Simulation summary

Calculations on Sc9Sn2N8 [P-3m1] with r2SCAN yield a formation energy from the elements of -1.9 eV atom⁻¹. Calculations on Ba₂GeHfO₃Zn [No. 129] with r2SCAN yield a formation energy from the elements of -2.4 eV atom⁻¹. With HSE06, we obtain for Cs₂Cu₂S₄Th [No. 12] a formation energy from the elements of -1.4 eV atom⁻¹. Calculations on Zn2NiO4 [P4122] with r2SCAN+U yield a formation energy from the elements of -1.3 eV atom⁻¹. Calculations on MgOsWZn [No. 216] with r2SCAN yield a formation energy from the elements of 0.1 eV atom⁻¹. With r2SCAN, we obtain for BaMgN₃V [No. 63] a formation energy from the elements of -1.1 eV atom⁻¹. With r2SCAN, we obtain for LiS₆TaTe₂W₃ [No. 194] a formation energy from the elements of -0.9 eV atom⁻¹. Calculations on AlLa₂Ni₂ [No. 71] with r2SCAN yield a formation energy from the elements of -0.4 eV atom⁻¹. With r2SCAN, we obtain for B₄Li [No. 141] a formation energy from the elements of 0.0 eV atom⁻¹. Calculations on AsKMo₂O₁₂V₂ [No. 19] with r2SCAN+rVV10 yield a formation energy from the elements of -2.2 eV atom⁻¹. With r2SCAN+rVV10, we obtain for LiMgSe₃Y [No. 12] a formation energy from the elements of -1.8 eV atom⁻¹. Calculations on PaPdGa5 [P4/mmm] with r2SCAN yield a formation energy from the elements of -0.5 eV atom⁻¹. With r2SCAN, we obtain for F₁₂MgTa₂ [No. 148] a formation energy from the elements of -3.6 eV atom⁻¹. Calculations on AlC₁₂Si₁₀V [No. 111] with r2SCAN yield a formation energy from the elements of -0.2 eV atom⁻¹. Calculations on FeIr₂Zn [No. 187] with r2SCAN yield a formation energy from the elements of -0.2 eV atom⁻¹. Calculations on Li2Si2O5 [P2/c] with r2SCAN yield a formation energy from the elements of -2.8 eV atom⁻¹. In experiments on Li2Si2O5 (phase not stated), the formation enthalpy is -586.8 kcal/mol (single crystal, 298 K). Calculations on As₆Se₁₇Ta₄₉ [No. 25] with r2SCAN+rVV10 yield a formation energy from the elements of -0.5 eV atom⁻¹. With r2SCAN+rVV10, we obtain for As₃₂NaSc₃₆Te₈ [No. 156] a formation energy from the elements of -1.5 eV atom⁻¹. With r2SCAN+U, we obtain for NaMg3Ti7SiO16 [P1] a formation energy from the elements of -3.0 eV atom⁻¹. Calculations on K₂O₂Sr [No. 60] with r2SCAN+rVV10 yield a formation energy from the elements of -1.8 eV atom⁻¹. Calculations on NaHf5Ti2Si7Te7 [Cc] with r2SCAN yield a formation energy from the elements of -0.8 eV atom⁻¹. Calculations on C₂Nd₂₈O₄₁ [No. 2] with r2SCAN yield a formation energy from the elements of -3.5 eV atom⁻¹. Calculations on BrI₂La [No. 63] with r2SCAN+rVV10 yield a formation energy from the elements of -1.9 eV atom⁻¹. Calculations on BiNbO5 [Cc] with r2SCAN yield a formation energy from the elements of -1.8 eV atom⁻¹. With r2SCAN+rVV10, we obtain for Be₄Sb₂Te₃ [No. 141] a formation energy from the elements of -0.3 eV atom⁻¹. With r2SCAN, we obtain for AlHfNi [No. 62] a formation energy from the elements of -0.6 eV atom⁻¹. Calculations on Zr9Au4C6 [R-3m] with r2SCAN yield a formation energy from the elements of -0.8 eV atom⁻¹. Calculations on InV3O8 [P1] with r2SCAN+U yield a formation energy from the elements of -2.2 eV atom⁻¹. Calculations on B₂Hg₂PrRh₄ [No. 162] with r2SCAN yield a formation energy from the elements of -0.5 eV atom⁻¹. Calculations on PbLa7Cu16O32 [P1] with r2SCAN+U yield a formation energy from the elements of -1.7 eV atom⁻¹. With HSE06+D3, we obtain for KMgAs [P4/nmm] a formation energy from the elements of -0.8 eV atom⁻¹. With r2SCAN+D4, we obtain for Te₄TiV [No. 10] a formation energy from the elements of -0.6 eV atom⁻¹.